Computed values

VPO4F [P-1] was studied in r²SCAN, where its calculated maximum bandgap in the neighbourhood of the Fermi energy equals 1.057 eV and its calculated electronic gap between occupied and empty levels equals 0.779 eV.

Substitutional antimony on the titanium site in AlCTi3 [C2/m] (1 in 21) was studied in r²SCAN, where its energy of substitution equals 4.10 eV.

Within r²SCAN, Cr2MnO8Te(100) surface [Cmmm] (9.5 Å film) (remark: not the ground state) is found to have a WF of 5.89 eV.

Within GGA-PBEsol, Mn substituting for Ni in W6PtNi [P4/mmm] (1 in 4) is found to have a N(E) within ~0.4 eV of EF of 0.831 states/eV per atom, a spin polarization P close to the Fermi level of -1.69 %, a total spin magnetic moment of the cell of 2.43 μ_B and a max. atomic spin moment ms of 2.163 μ_B.

Zn substituting for Cd in CdHg3Se4 [I-42m] (1 in 4) was studied in r²SCAN, where its a-axis length equals 6.184 Å, its unit-cell edge length c equals 12.13 Å, its average bond length at the dopant site (4 nearest neighbors) equals 2.483 Å and its relative change in volume per atom equals -1.513 %.

Within PET-OMAD-S (machine-learned potential), Ba6S2Se3 [C2] is found to have an enthalpy of formation of -1.84 eV/atom.

S substituting for O (site 1 of 2) in Sc2CoSnO6 [R3] (1 in 24) was studied in r²SCANh (remark: doubtful: the cell isn't fully relaxed), where its calculated maximum bandgap in the neighbourhood of the Fermi energy equals 3.527 eV, its calculated electronic gap between occupied and empty levels equals 3.527 eV, its total spin magnetic moment of the cell equals 12 μ_B and its max. atomic spin moment ms equals 2.682 μ_B.

Within HSE03, a neutral Mo vacancy (site 1 of 4) in V3Mo5N8 [P2/m] (32-atom cell) is found to have a N(E) within ~0.4 eV of EF of 0.314 states/eV per atom.

Within HSE, the (001) surface of MgMnF4 [C2/c] (5.5 Å film) is found to have a surface formation energy of 0.62 J/m².

Within PET-OMAD-S (machine-learned potential), substitutional silicon on the indium site in CuInTe2 [I-42d] (1 in 8) is found to have an energy of substitution of 1.39 eV.

Within HISS+SOC, HfMgPt2Sr(100) surface [I-4m2] (4.3 Å film) (remark: doubtful: it includes the strain energy of another functional's geometry) is found to have a surface formation energy of 1.16 J/m².

Substitutional cadmium on the platinum site in 1T-PtTe2 (1 in 9) was studied in LDA, where its N(E) within ~0.4 eV of EF equals 0.435 states/eV per atom.

A thin (10-11)-oriented layer of OSr (about 15 Å thick, with S for the outermost O) was studied in GGA-PBEsol, where its calculated direct gap Eg,dir equals 1.324 eV.

anti-CdI2-type OTi2 [P-3m1] was studied in GFN1-xTB (tight binding), where its N(E) within ~0.4 eV of EF equals 2.714 states/eV per atom.

Within r²SCAN, AuCoCu4Sn6(10-10) surface [P-3m1] (3.5 Å film) is found to have a magnetic moment of 0.14 μB per atom.

Within GAM, substitutional zinc on the cobalt site (next to 4 Co and 8 Ni) in Co3Ni8 [C2/m] (11.1% Zn) is found to have a N(E) within ~0.4 eV of EF of 1.279 states/eV per atom, a spin polarization P close to the Fermi level of -77.54 %, a total spin magnetic moment of the cell of 30.37 μ_B and a max. atomic spin moment ms of 1.923 μ_B.

Within r²SCAN+rVV10, GaInS2(010) surface [P2_1/m] (7.3 Å film) is found to have an IP of 5.34 eV.

A neutral Zn vacancy in MgZn2O3 [P-3m1] (24-atom cell, from the pure elements) was studied in GGA-PBEsol, where its formation energy equals 4.70 eV.

NbSe3 [P2_1/m] was studied in rev-vdW-DF2, where its volume equals 21.3 A^3/atom.

Within HSE12, substitutional molybdenum on the chromium site in AlCr2Mn3 [P4/mmm] (1 in 8) is found to have a N(E) within ~0.4 eV of EF of 0.207 states/eV per atom.

Within GGA-PBEsol, a neutral phosphorus monovacancy in O5PTa [P4/nmm] (28-atom cell) (remark: doubtful: differences from other cells or methods may come from unequal k-meshes, smearings or other settings) is found to have a max. atomic spin moment ms of 1.006 μ_B.

Within SG4, CaCoGa4(001) surface [Pmma] (6.8 Å film) is found to have a N(E) within ~0.2 eV of EF of 0.863 states/eV per atom.

Within GGA-PBEsol, substitutional cadmium on the aluminum site in AlNi7 [Fm-3m] (1 in 4) is found to have an energy of substitution of 2.37 eV.

A neutral titanium-on-zinc antisite in O4TiZn2 [Fd-3m] (28-atom cell, from the pure elements) was studied in LDA (remark: doubtful: it includes the strain energy of another functional's geometry), where its formation energy equals -1.69 eV.

BiGeY [Cmcm] was studied in vdW-DF3-opt2 (remark: doubtful: it includes the strain energy of another functional's geometry), where its enthalpy of formation equals -0.63 eV/atom.

A neutral phosphorus monovacancy (next to 3 Al and 1 Ga) in Al3As2GaP2 [R3m] (32-atom cell, from the pure elements) was studied in r²SCAN+D3(BJ), where its formation energy equals 4.50 eV.

Pt3S2Se3Te [P3m1] was studied in BEEF-vdW (remark: doubtful), where its N(E) within ~0.4 eV of EF equals 0.262 states/eV per atom.

The neutral barium self-interstitial in Ba2FeO6Ta [P4/mmm] (30-atom cell) was studied in PBEsol+DMFT (remark: not the ground state), where its long-time d-shell moment in the paramagnet (maximum over sites) equals 4.732 μ_B and its largest equal-time local magnetic moment of any d shell equals 4.758 μ_B.

Within r²SCAN, substitutional calcium on the yttrium site in Ga3Y [Pm-3m] (1 in 8) is found to have an energy of substitution of 1.09 eV.

Co4InO8(001) surface [F-43m] (4.1 Å film) was studied in PET-OMat-S (machine-learned potential), where its surface formation energy equals 0.63 J/m².

The (001) surface of Hf2CoNi6 [C2/m] (5.9 Å film) was studied in optPBE-vdW, where its magnetic moment equals 0.17 μB per atom.

Within GGA-PBEsol, Al2Au8Mg(100) surface [C2/m] (13.8 Å film) is found to have a mean nearest-neighbour (NN) spacing of 2.639 Å, a slab thickness between the outermost nuclei of 12.05 Å and a smallest interatomic separation of 2.498 Å.